{"formula": "dried a-SiO2 slab with a free OH coverage of 1.4 nm⁻² and strained Si exposed at the surface", "case": "Si atom (bonded to O and 3 C) of intact adsorbed SiMe3(OMe), adsorbed at an areal density of 0.69/nm²", "xc": "r²SCAN on r²SCAN+rVV10 geometries", "remark": "one small patch, and a learned potential made the glass; the surface is metastable, as it has a lower form", "ground-state QTAIM charge of Si [e]": 2.87, "final-state Bader charge of Si, including the core-hole charge [e]": 2.07, "increase in the adsorbate's Bader electron population with the core hole (an overestimate of the charge transfer)": 0.09}